{"compound": "Pt(111) at a terrace loading of 0.9 F/nm²", "system": "etch step *PtF + *F → PtF2(g) (the Pt is an adatom, and takes F from the terrace), lateral cell area of 1.07 nm²", "method": "RPBE//r2SCAN+rVV10", "remark": "not checked against measurements; its electronic state is in doubt; the open-shell product is less sure", "Ea,overall (largest rise from any state to a later one, incl. desorption) [eV]": 1.71}
{"compound": "HfO2:Gd (Pca2₁, 12.5% cation-site substitution, 3.12% of O sites vacant for charge balance)", "system": "(001) film with εxx = εyy = 0% in the film plane, one quasirandom Hf28Gd4O62 supercell, monodomain, index 1 for the long axis, index 3 for the polarization direction relative to fluorite", "method": "r2SCAN+rVV10", "remark": "not checked against measurements", "substrate-clamped piezoelectric constant d33,f in the out-of-plane direction [pm/V]": -2.08}
{"compound": "two-step thermal ALD of Rh on Rh(211), with a [RhCl(CO)2]2 dose followed by a N2H4 dose", "system": "doses: 10 Pa for 2 s then 100 Pa for 10 s, with 5 s purges", "method": "a mean-field microkinetic model on r2SCAN+rVV10//rev-vdW-DF2 (worse than guessing on published processes)", "remark": "this model missed its lab check; every site acts as a step edge in the model; the model has no sink for the precursor's carbon, so any that stays limits growth; no sign that the precursor is stable; the slab's lower magnetic state isn't used", "upper bound of the ALD temperature window, 50–400 °C scan [°C]": 250}
{"compound": "wz-GaN with a cation-site Yb concentration of 25%", "system": "0 GPa, Ga36Yb12N48 quasirandom supercell, single configuration, one polar domain", "method": "DFT (LDA)", "remark": "the same calculation in r2SCAN+rVV10 missed its lab check", "d33 [pm/V]": 11.0, "d31 [pm/V]": -4.7, "d15 [pm/V]": -4.3, "clamped-film piezoelectric coefficient d33,f along c [pm/V]": 6.44}
{"compound": "gaseous InH(OtBu)", "system": "name: (tert-butoxo)hydridoindium", "method": "PBE0-D3(BJ)//ωB97X-D3(BJ)", "remark": "not checked against measurements", "vertical ionisation energy (VIE) [eV]": 7.58, "IP_ad [eV]": 6.67, "EA_v [eV]": 1.27, "adiabatic electron affinity EA_ad [eV]": 1.77, "VDE (anion) [eV]": 2.16}
{"compound": "pristine NiSi(010) in the Pnma setting with b as the smallest lattice parameter", "system": "N atom (bonded to N) of intact adsorbed N2, areal coverage of 0.89 per square nanometer", "method": "RPBE ΔSCF on r2SCAN+rVV10 geometries", "remark": "its lab check passed, but had no case like this; the thin slab distorts; the surface is metastable, as it has a lower form", "N 1s XPS peak position on a Fermi-referenced binding-energy scale calibrated with one measured line [eV]": 399.40}
{"compound": "ZnO", "system": "Si on the Zn site, best-case growth conditions for incorporation, μ_Si = -2.73 eV and μ_Zn = 0 eV with the elemental standard states as zero", "method": "r2SCAN with HSE06 band edges", "remark": "not checked against measurements", "E_form at the VBM (q = +2) [eV]": -4.17, "defect formation energy with EF halfway between the VBM and CBM [eV]": -1.62}
{"compound": "NbCl5 on the 2×1 reconstructed Si(100) surface terminated by one Cl per dimer atom", "system": "undissociated, 0.85 molecules/nm²", "method": "HSE06-D3//r2SCAN+rVV10", "remark": "not checked against measurements", "ΔE_ads (negative means binding) [eV]": -0.49}
{"compound": "[Co(H2O)6]²⁺ + C3H6NO2⁻ = [Co(C3H6NO2)(H2O)4]⁺ + 2 H2O (aqueous)", "system": "ligand, in any protonation state: L-alaninate", "method": "PBE0-D3(BJ)/SMD//B3LYP-D4 with no outer waters", "remark": "the same calculation in ωB97M-V/SMD missed its lab check; the method's mean absolute error on like measurements is 8.8 log units", "log K for binding at 25 °C": 14.3}
{"compound": "bare Cu(111)", "system": "HfI4 adsorbed on a full inhibitor layer of butanethiol (bound by BuSH → C4H9S* + ½ H2; 6.1 per nm²), less one molecule per cell,, 1.48 nm² cell, gas at 10 Pa", "method": "transition-state theory on r2SCAN+rVV10", "remark": "not checked against measurements; with estimated vibrations", "log10(θ) at adsorption-desorption equilibrium for the intact molecule, 250 °C, reactions ignored": -8.6}
{"compound": "bare β-phase Ga2O3 (010) surface", "system": "reaction Hf(NMe2)4 → Hf(NMe2)3* + NMe2* (dissociative adsorption), 1.37 nm² slab cell", "method": "r2SCAN+rVV10", "remark": "this method missed its lab check on barriers; a lower path may exist; the saddle may be that of another motion", "forward reaction barrier from the adsorbed state [eV]": 0.31, "ΔETS with reactants at infinite separation as reference [eV]": -4.81, "reverse barrier [eV]": 1.78}
{"compound": "an extra Ru atom in amorphous Al2SiO5", "system": "charge +1, mean over cells' lowest sites", "method": "DFT-r2SCAN", "remark": "this method missed its lab check; a learned potential made the glass", "nearest-neighbour distance from Ru [Å]": 2.19}